Simulation summary

GGA-PBE gives InGaSbAs [R3m, #160] a mean atomic volume of 30.3 Å³/atom.
LDA predicts that Ta2RuFe [P4/mmm] has a near-Fermi-level density of states (DOS, window half-width ≈ 0.2 eV) of 0.749 states/eV per atom, an average Fermi velocity of 3.603 10⁵ m/s, a degree of spin polarisation around EF of 35.50 % and a highest spin moment of any atom of 1.289 μ_B.